{"compound": "Ca6Au3Zn", "space_group": "P21/m", "method": "r2SCAN meta-GGA", "computed band gap with spin-orbit coupling [eV]": 0.00}
{"compound": "BiY4As2Te", "space_group": "P2/m", "method": "r2SCAN+rVV10", "states at the Fermi level per eV per atom of its element (Y 4d)": 0.42, "states at the Fermi level per eV per atom of its element (Bi 6s)": 0.002, "states at the Fermi level per eV per atom of its element (Bi 6p)": 0.10, "states at the Fermi level per eV per atom of its element (As 4s)": 0.003, "states at the Fermi level per eV per atom of its element (As 4p)": 0.053, "states at the Fermi level per eV per atom of its element (Te 5s)": 0.002}